DFT results

Q: What does r²SCAN give for the 197Au Mössbauer parameters of tetragonal intermetallic Ca2ScAu2 (P4/mbm)?
A: The quadrupole splitting (Au) is -0.79 mm/s, the field gradient Vzz (Au) is -7.39 ×10²¹ V/m² and the field gradient's asymmetry (Au) is 0.24.